formula; space group; theory; remark; net moment [μB per atom]
TaFeNi2; #123; HSE06; doubtful: the cell isn't fully relaxed; 0.22
Ca2CrO3I; P4/nmm; PBEsol+SOC; -; 0.43